Simulation summary

(110)-oriented Hf3 Zn2 surface (P4/mmm, No. 123), film thickness 6.8 Å by r2SCAN -> surface formation energy 1.9 J m⁻²
Mo1 Te8 Ti1 W2 (P6̄m2, No. 187), neutral interstitial oxygen atom, 36-site supercell, all Δμ = 0 relative to the elemental phases by r2SCAN (remark: doubtful: it includes the strain energy of another functional's geometry) -> E_form -1.1 eV
Ir1 Ni5 Zn4 (P4/mmm, No. 123) by PBEsol (remark: without LO-TO splitting) -> top zone-centre optical mode 266 cm^-1
B1 Pt2 (P6₃/mmc, No. 194), bromine replacing boron, 1 in every 8 substituted by HSE06 -> average DOS within approximately ±0.4 eV of the Fermi level 0.288 states/eV per atom